| Formula | Symmetry | Case | Functional | Remark | Result | experiment |
|---|---|---|---|---|---|---|
| spinel Ga2CdO4 | Fd-3m | under 4 GPa pressure | r²SCAN | - | electron band mass 0.24 m₀ | - |
| Co6Rh3IrRu4 | Pm | - | r²SCAN | - | magnetic moment 0.97 μ_B/atom | - |
| Hg3MgS2Se2 | R-3m | - | r²SCAN | - | cell volume per atom 21.6 Å³/atom | - |
| Ag4NiPt5 | P4/mmm | - | MACE-MPA-0 (machine-learned potential) | without LO-TO splitting | ω_max(Γ) 225 cm-1 | - |
| Sn2H2Cl4 | P21/c | - | rVV10 | - | formation energy from the elements -0.62 eV per atom | - |
| Au4Cu5Sc | C2/m | - | r²SCAN | - | cell volume per atom 14.8 Å³/atom | - |
| Cu4Mo | I4/m | - | EAM (force field) | - | cell volume per atom 12.7 Å³/atom | - |
| Mo3CoNi2Si3 | P3m1 | - | r²SCAN | - | formation energy from the elements 0.05 eV per atom | - |
| MgCdZn4O6 | P3 | +3% biaxial strain in the (0001) plane, other dimensions held | r²SCAN | doubtful: two programs disagree under PBEsol | energy difference ΔE with respect to the unstrained lattice 20.56 meV atom⁻¹ | - |
| Pd2Ti | I4/mmm | - | r²SCAN | - | a 3.248 Å; lattice constant c 8.691 Å; mass density 9.442 g/cm³; mean nearest-neighbour distance 2.672 Å; shortest center-to-vertex distance in the Pd coordination polyhedron 2.672 Å; first-shell Pd bond distance (max.) 3.248 Å | a = 3.24, c = 8.48 Å (MoSi2 type) |
| AgMgCl3 | P21/m | - | r²SCAN | - | mass density 3.436 g/cm³; mean nearest-neighbour distance 2.489 Å; a 7.029 Å; b 3.718 Å; lattice constant c 8.899 Å; interaxial angle β in the conventional cell 97.57 ° | - |
| NiCe | Cmcm | ε_[010] = -0.5%, uniaxial | r²SCAN | - | first-shell Ce bond distance (max.) 3.091 Å | - |